Computed values

At the optB88-vdW//rev-vdW-DF2 level, cyclo[C(CH₂CH₂)CHCHCHCH]* on Mo(110) (remark: the same calculation in rev-vdW-DF2 missed its lab check) shows a formation energy ΔE_f with respect to gaseous CH₄ and H₂ of 4.82 eV.